DFT results

the tetragonal AlSc5Zn4(110) surface in #123 (9.3 Å slab) was studied in PET-OMat-S (machine-learned potential), where its surface energy equals 1.21 J/m2.

Within PBEsol+D3, InAl3As2Sb2 in Cm is found to have a theoretical widest gap near the Fermi level of 0.520 eV and a theoretical gap between filled and empty levels of 0.520 eV.